DFT results

TiVRuC (P-3m1, trigonal), Ir$_{Ru}$ defect, 12.5% Ir | PBEsol | D(E) averaged from about 0.4 eV below to about 0.4 eV above E$_{F}$ 0.694 states/eV per atom